Pm-3m TaIr3(110) on Cmc21 HfGeTe4(010) by r2SCAN+rVV10 (remark: this method failed a lab check: work of separation) → separation work 2.18 J m⁻²
tetragonal WSi<sub>2</sub>(001) covered by hexagonal Nb<sub>2</sub>GaC(0001) by r2SCAN+rVV10 → separation work 4.84 J m⁻², shortest film–substrate distance 2.41 Å, V<sub>CPD</sub> 0.134 eV
cubic BaTe(100) covered by rhombohedral IrF<sub>3</sub>(10-14), coincidence cell 2 by r2SCAN+rVV10 → separation work 2.16 J m⁻², shortest film–substrate distance 2.36 Å, interface dipole 2.93 eV
cubic Cs<sub>2</sub>SnCl<sub>6</sub>(110) covered by rhombohedral MnTiO<sub>3</sub>(10-14) by r2SCAN+rVV10 → separation work 0.365 J m⁻², shortest film–substrate distance 2.66 Å, interface dipole 0.480 eV